DFT results

- zinc-blende BAs, (001) plane strained biaxially by +3%: PBEsol orientationally averaged effective hole mass (harmonic average) 0.210 m_0, strain energy per atom 22.17 meV/atom, average in-plane stress (σ_xx + σ_yy)/2 (tensile > 0) 8.335 GPa
- Hf2CO [P-3m1], at the lattice parameters of Hf2CN: PBEsol resistivity ρ at 300 K 39.6 uOhm cm